Computed values

Within PBEsol ΔSCF on r²SCAN geometries, Ti on Hf's site next to a vacancy of O in monoclinic HfO2 in P21/c (charge +2, on the O site with 3 Hf at 2.04 to 2.14 Å, atom: Ti with 6 O at 1.90 to 2.24 Å, part of the defect) (remark: such values missed their lab check, which had only other elements; less sure, as charge may have moved towards the hole) is found to have a Ti 2p core-level binding energy shift relative to substitutional Ti on the Hf site in charge state 0 of 0.43 eV. Within optB88-vdW//rev-vdW-DF2, the reaction RuO3(OH)* → RuO4* + H* on Ru(10-15) (remark: this method puts whole depositions too far uphill) is found to have a reaction energy relative to isolated adsorbed species, without coadsorbate interactions of -0.10 eV. NiAs-type PtSb (r²SCAN geometry) was studied in HSE06 + Boltzmann transport with a constant relaxation time (remark: the same calculation in r2SCAN missed its lab check on Hall coefficients for a constant mean free path), where its ordinary Hall coefficient for B ∥ a and ω_cτ ≪ 1 at 295 K (R_H < 0 for electrons) equals 0.133 ×10⁻¹⁰ m³/C, its ordinary weak-field Hall coefficient at 295 K with the field along the c axis (negative for electron-like carriers) equals -1.71 ×10⁻¹⁰ m³/C and its direction-averaged ordinary low-field Hall coefficient R_H at 295 K (negative for electrons) equals -0.483 ×10⁻¹⁰ m³/C. CH3CH(CH3)NH2 adsorbed on Al-terminated θ-CuAl2(001) was studied in RPBE//rev-vdW-DF2 (remark: the same calculation in rev-vdW-DF2 missed its lab check on binding energies), where its harmonic free energy of adsorption at 10 Pa and 200 °C equals 0.77 eV, its harmonic free energy of adsorption at 10 Pa and 300 °C equals 1.02 eV and its harmonic free energy of adsorption at 10 Pa and 400 °C equals 1.27 eV.